DFT results

r2SCAN+rVV10 gives a C atom (in C2H6N; bonded to 3 H and N; one of 4 alike) of the adsorbed product of the step Ti(NMe2)3* → Ti(NMe2)2* + NMe2* (earlier: Ti(NMe2)4 dissociates at its bond to NMe2) on adsorbate-free Ir(111) (surface concentration Γ = 0.98 nm⁻²) (remark: the product may have lower forms) a d$_{min}$(C–H) of 1.10 Å, a longest C–H bond of 1.11 Å, a bond distance R(C–N) of 1.44 Å and a z coordinate relative to the highest non-hydrogen atom of the slab without adsorbate of 2.8 Å.
r2SCAN+rVV10 gives a C atom (in C4H12NSi; bonded to 2 H, N and C; one of 2 alike) of the adsorbed product of the step Ge-H* + SiH2(NEt2)2 → Ge-SiH2(NEt2)* + HNEt2 on Ge(100)-(2×1):H with H–Ge–Ge–H dimers (surface concentration Γ = 0.78 nm⁻²) (remark: the product may have lower forms) a d$_{min}$(C–H) of 1.09 Å, a longest C–H bond of 1.10 Å, a bond distance R(C–N) of 1.46 Å, an internuclear distance of the carbon-carbon bond of 1.53 Å and a z coordinate relative to the highest non-hydrogen atom of the slab without adsorbate of 4.2 Å.
r2SCAN+rVV10 gives a C atom (bonded to 3 H and Al; one of 3 alike) of intact adsorbed AlMe3 on 4H-SiC(0001) surface whose top silicon atoms each carry one chemisorbed OH (surface concentration Γ = 1.02 nm⁻²) (remark: an idealized termination) a d$_{min}$(C–H) of 1.09 Å, a longest C–H bond of 1.10 Å, a bond distance R(C–Al) of 1.97 Å and a z coordinate relative to the highest non-hydrogen atom of the slab without adsorbate of 2.7 Å.
r2SCAN+rVV10 gives a C atom (bonded to 3 H and C; one of 3 alike) of intact adsorbed GaEt3 on clean AlN(10$\bar{1}$0) (surface concentration Γ = 1.08 nm⁻²) (remark: at best metastable, as a reacted form is lower) a d$_{min}$(C–H) of 1.09 Å, a longest C–H bond of 1.11 Å, an internuclear distance of the carbon-carbon bond of 1.53 Å and a z coordinate relative to the highest non-hydrogen atom of the slab without adsorbate of 2.7 Å.